Simulation summary

Formula & Space group & System & Functional & Remark & Specific surface energy [J m⁻²] \\
\hline
Co₂Pt₃Ni₄(100) surface & #12 & d_slab = 10.4 Å & HISS & doubtful: it includes the strain energy of another functional's geometry & 1.71 \\
WPt₂Ni(100) surface & #139 & d_slab = 7.6 Å & EAM (force field) & - & 2.29 \\